First-principles data

At the HSE06 level, a sheet of SiSe2 shows a calculated bandgap of 3.7 eV.